Calculated properties

Crystal & Symmetry & Method & Density of states at the Fermi level [per eV per atom] \\
\hline
Mn2Fe & C2/c & r²SCAN & 0.61 \\
Pd₃Y₂Ca₂ & R3̄m, #166 & r²SCAN & 0.81 \\
IrLa₃Sb & Pnma, #62 & r2SCAN+rVV10 & 0.81 \\
CoNiZnGe & F-43m & r²SCAN & 0.26 \\
Ag₃Cu₂Pd₂ & Cmmm, #65 & r²SCAN & 0.30 \\
La6InGa & P4/mmm & r²SCAN & 1.29 \\
Sr2MgAg3Zn4 & P-4m2 & r²SCAN & 0.56 \\
Pt₃Co₂V & Cmmm, #65 & r²SCAN & 0.71 \\